Computed values

Crystal  Space group  Theory  Calculated electronic band gap [eV]
SbPO₄  P2₁/m, no. 11  HSE06 hybrid DFT  5.46
Ga2BiSb2  R3m  r2SCAN meta-GGA  0.00